{"formula": "tetragonal GaInSbP", "sg": "P4/nmm", "xc": "BLYP", "remark": "doubtful", "DOS within ~0.2 eV of EF [states/eV per atom]": 0.360}